First-principles data

We ran r2SCAN ΔSCF on r2SCAN+rVV10 geometries on an O atom (in C4H10AlO4; bonded to 2 O) of the adsorbed product of the step O-AlMe(OiPr)* + O3 → O-AlMe(OCMe2-OOOH)* (earlier: AlMe2(OiPr) monomer binds at O-H and loses Me as CH4) on (101)-oriented α-cristobalite SiO<sub>2</sub> with a single-silanol surface concentration of 4.9 × 10¹⁴ cm⁻² (coverage 0.61 per nm²) (remark: not checked against measurements; the product may have lower forms) and found that its initial-state part of the O 1s shift (relative to O bonded to 2 O in gaseous O3) is -4.95 eV.

We ran r2SCAN ΔSCF on r2SCAN+rVV10 geometries on a surface O atom (bonded to 3 Al, and to Mo of the adsorbate; 0.1 Å below the adsorbate-free surface's top heavy atom) beside the adsorbed product of the step MoF6 → MoF5* + F* on bare α-Al2O3(0001) (coverage 0.73 per nm²) (remark: its lab check passed, but had no case like this; the product may have lower forms) and found that its initial-state contribution to the O 1s core-level shift relative to the substrate peak is 1.12 eV.